Computed values

C on O's site with added H near the interface of amorphous SiO2 on amorphous InGaZnO4 (model 2) (1.9 Å into the amorphous InGaZnO4 from interface 1) was studied in HISS (remark: one site in one model; one charge is only metastable; the glass itself may hold the carrier; its depth differs with its charge; the same calculation in HSE06 missed its lab check), where its thermodynamic transition level ε(+1/0) relative to the valence band maximum of amorphous InGaZnO4 equals 3.62 eV.

N_O-H complex near the a-Al2O3/a-InGaZnO4 interface (distance from interface 1 into the amorphous Al2O3: 2.7 Å) was studied in HSE (remark: one site in one model; a metastable level; the passivant doesn't stay bonded at the defect; includes a wider rearrangement of the stack; an unsure charge correction; its depth differs with its charge; this method missed its lab check), where its thermodynamic transition level ε(+5/+4) relative to the valence band maximum of amorphous InGaZnO4 equals 2.55 eV and its thermodynamic transition level ε(+4/+3) relative to the valence band maximum of amorphous InGaZnO4 equals 1.97 eV.

O interstitial near the amorphous HfO2/amorphous InGaZnO4 interface (within amorphous InGaZnO4, 4.5 Å off interface 2, attached to 2 O in charge state q = +2, to 1 In and 2 Zn in charge state q = -2) was studied in r²SCAN (remark: one site in one model; a metastable level in HSE06; the glass itself may hold the carrier; its depth differs with its charge; the same calculation in HSE06 missed its lab check), where its thermodynamic transition level ε(0/-1) relative to the valence band maximum of amorphous InGaZnO4 equals 0.81 eV.